First-principles data

With r2SCAN+U+rVV10, we obtain for tetragonal TiAlS3 (I41/amd, #141) a maximum local moment m_max of 0.79 μB, a μ_0M_s of 0.00 T and an E(lowest non-FM order) − E(FM) of -12 meV per magnetic atom. Calculations on tetragonal MnNaC (P4/nmm, #129) with DFT-r2SCAN yield a maximum local moment m_max of 2.67 μB, a μ_0M_s of 0.00 T, an absolute spin polarisation at the Fermi level of 0.00 % and an E(lowest non-FM order) − E(FM) of -110 meV per magnetic atom.